When the N knock-on in Si2N2O (sinoite-type, c < b < a setting, 3-coordinated by Si, 200-atom cell, T = 0 K, PKA direction ~3° from [-100], 76° from the closest bond direction, passing 0.2 Å from the N atom 3.9 Å ahead, one run, E_PKA = 18.8 eV) is calculated with r2SCAN molecular dynamics, the number of nitrogen vacancies remaining is 1, the number of oxygen vacancies remaining is 0.00, the number of silicon vacancies remaining is 0.00, the number of displaced atoms remaining (interstitial, off-site or antisite) is 3, the N_repl (same-species replacements) is 0.00 and the final displacement of the primary knock-on atom is 2.6 Å.